ωB97M-V/C-PCM//B3LYP-D4 gives the attack of aqueous F⁻, accompanied by NH4⁺, on SiGe (modeled by the SiH2(GeH3)-GeH3 cluster) with rupture of the Si–Ge bond (3 further explicit waters, etchant at 1 mol/L, its parts already together, an alternative to the lowest path found, associative path) (remark: this method missed its lab check; rough, as a constrained structure stands in for a saddle; ωB97M-V's barriers for Ge and SiGe are far above those from measured etch rates) an activation free energy at 25 °C (largest rise from the reactants or any earlier minimum) of 92.2 kJ mol⁻¹.

PBEsol on HSE06 geometries gives a complex of calcium substituting for gallium and titanium substituting for gallium in beta-gallia (charge +1, spin 1/2, on the Ga site with 6 O at a mean 2.00 Å and the Ga site with 6 O at a mean 2.00 Å, about C1 symmetry, nucleus: Ga with 6 O at 1.94 to 2.08 Å, 4.39 Å from the atom with the most spin) an e²qQ/h for ⁶⁹Ga of 11.9 MHz and a spin-up minus spin-down electron count in the atom's Voronoi cell of 0.000 electrons.

HSE06 predicts that C replacing Si near the interface between nitrided SiO2 and the 4H-SiC(11-20) substrate (0.9 Å into the 4H-SiC from interface 1) (remark: one site in one model; shallow levels aren't counted) has an equilibrium charge state for E_F = E_VBM of 4H-SiC of 1 e and an equilibrium defect charge with E_F aligned to the bottom of the conduction band of 4H-SiC of 0.00 e.

optB88-vdW//rev-vdW-DF2 predicts that the reaction Rh(PF3)* → Rh* + PF3* on Rh(111) precovered with 6.0 P per nm² (1.01 nm² cell) (remark: the same calculation in rev-vdW-DF2 missed its lab check on clean surfaces' barriers; the barrier may be too high, as the path starts above the reactants' lowest state; the clean surface's value is doubtful) has an E_TS(covered) − E_TS(clean), both relative to the gas phase of -0.41 eV.